DFT results

Q: What does r²SCAN+rVV10 give for a shorted capacitor of polar (Pca21) HfO2 (001) between W(110) electrodes (4 cation planes thick, bcc W strained to fit the film, abrupt single-domain model, polarization counted from cubic fluorite) (remark: not checked against measurements)?
A: The average out-of-plane polar cation–anion displacement in the bulk is 0.29 Å.

Task: estimate the r²SCAN+rVV10 result for a shorted capacitor of wurtzite Al0.67Sc0.33N (0001) between Al(111) electrodes (8 cation planes thick, ordered alloy with zigzag chains of the rarer cation, fcc Al strained to fit the film, abrupt single-domain model, with 1/3 N removed for each outermost cation at its top interface, polarized toward the top interface) (remark: not checked against measurements).
Answer: average out-of-plane polar cation–anion displacement in the bulk 0.50 Å

Q: What does r²SCAN+rVV10 give for a tetragonal PbTiO₃(001) film (space group P4mm) between two short-circuited RuO₂-terminated SrRuO₃(001) electrodes (PbO-terminated film of 9 cation planes, cubic perovskite SrRuO₃ electrodes coherently strained to the film, sharp interfaces, monodomain) (remark: not checked against measurements)?
A: The average out-of-plane polar cation–anion displacement in the bulk is 0.41 Å.

Task: estimate the r²SCAN+rVV10 result for a shorted capacitor of wurtzite ZnO (0001) between Al(111) electrodes (8 cation planes thick, fcc Al strained to fit the film, single domain) (remark: not checked against measurements).
Answer: average out-of-plane polar cation–anion displacement in the bulk 0.63 Å

Task: estimate the r²SCAN+rVV10 result for an orthorhombic (Pca2_1) ZrO₂(111) ferroelectric capacitor with N-terminated WN(0001) electrodes at zero bias (film: 6 cation layers, single domain, electrodes: NiAs-type WN strained to film, interfaces: abrupt, polarization reference: cubic fluorite) (remark: not checked against measurements).
Answer: average out-of-plane polar cation–anion displacement in the bulk 0.17 Å

Q: What does r²SCAN+rVV10 give for a zero-bias (short-circuit) FE-ZrO₂(001) (Pca2_1) capacitor with two VO₂-terminated SrVO₃(001) contacts (8 cation planes thick, cubic perovskite SrVO3 strained to fit the film, abrupt single-domain model, polarization counted from cubic fluorite) (remark: not checked against measurements)?
A: The average out-of-plane polar cation–anion displacement in the bulk is 0.29 Å.

Q: What does r²SCAN+rVV10 give for a shorted capacitor of wurtzite Al0.67Sc0.33N (0001) on Pt(111) and under Al(111) (8 cation planes thick, ordered alloy with zigzag chains of the rarer cation, fcc Pt and fcc Al strained to fit the film, abrupt single-domain model, polarized away from the top interface) (remark: not checked against measurements)?
A: The average out-of-plane polar cation–anion displacement in the bulk is 0.50 Å.

Task: estimate the r²SCAN+rVV10 result for a short-circuited capacitor of tetragonal P4mm BaTiO₃(001) with TiC(001) electrodes (17 cation planes thick, ending in TiO2, rock-salt TiC strained to fit the film, abrupt single-domain model) (remark: not checked against measurements).
Answer: average out-of-plane polar cation–anion displacement in the bulk 0.14 Å

Q: What does r²SCAN+rVV10 give for a zero-bias junction of w-Al₀.₆₇Sc₀.₃₃N(0001) with Ti-terminated TiN(111) on both sides (8 cation planes thick, ordered alloy with zigzag chains of the rarer cation, rock-salt TiN strained to fit the film, abrupt single-domain model, with 2/3 N added for each outermost cation at its top interface, polarized toward the top interface) (remark: not checked against measurements)?
A: The average out-of-plane polar cation–anion displacement in the bulk is 0.50 Å.

Task: estimate the r²SCAN+rVV10 result for a shorted capacitor of wurtzite GaN (0001) between B-ended TiB2(0001) electrodes (8 cation planes thick, AlB2-type TiB2 strained to fit the film, abrupt single-domain model) (remark: not checked against measurements).
Answer: average out-of-plane polar cation–anion displacement in the bulk 0.64 Å

Q: What does r²SCAN+rVV10 give for an orthorhombic (Pca2_1) ZrO₂(001) ferroelectric capacitor with Ti-terminated TiN(111) electrodes at zero bias (monodomain film of 6 cation layers, rocksalt TiN electrodes strained to the film lattice, sharp interfaces, P relative to cubic fluorite) (remark: not checked against measurements)?
A: The average out-of-plane polar cation–anion displacement in the bulk is 0.29 Å.

Task: estimate the r²SCAN+rVV10 result for an orthorhombic (Pca2_1) Hf₀.₅Zr₀.₅O₂(111) ferroelectric capacitor with Mo-terminated MoN(0001) electrodes at zero bias (6-cation-layer film, cation-ordered, MoN electrodes (NiAs structure) strained to the film's lattice, monodomain, sharp interfaces, polarization referenced to the cubic fluorite phase) (remark: not checked against measurements).
Answer: average out-of-plane polar cation–anion displacement in the bulk 0.17 Å

Q: What does r²SCAN+rVV10 give for a short-circuited capacitor of tetragonal P4mm BaTiO₃(001) with TiN(001) electrodes (16 cation planes thick, ending in TiO2 below and BaO above, rock-salt TiN strained to fit the film, abrupt single-domain model, polarized toward the top interface) (remark: not checked against measurements)?
A: The average out-of-plane polar cation–anion displacement in the bulk is 0.14 Å.

Task: estimate the r²SCAN+rVV10 result for a shorted capacitor of polar (Pca21) ZrO2 (001) between Mo(110) electrodes (4 cation planes thick, bcc Mo strained to fit the film, abrupt single-domain model, polarization counted from cubic fluorite, polarity named as it started) (remark: not checked against measurements).
Answer: average out-of-plane polar cation–anion displacement in the bulk 0.29 Å

Task: estimate the r²SCAN+rVV10 result for a shorted capacitor of polar (Pca21) HfO2 (001) between NiO2-ended LaNiO3(001) electrodes (8 cation planes thick, cubic perovskite LaNiO3 strained to fit the film, abrupt single-domain model, polarization counted from cubic fluorite) (remark: not checked against measurements).
Answer: average out-of-plane polar cation–anion displacement in the bulk 0.29 Å

Task: estimate the r²SCAN+rVV10 result for a zero-bias junction of w-AlN(0001) with V-terminated VN(111) on both sides (single-domain film of 8 cation layers, sharp interfaces, rocksalt VN electrodes strained to the film lattice) (remark: not checked against measurements).
Answer: average out-of-plane polar cation–anion displacement in the bulk 0.59 Å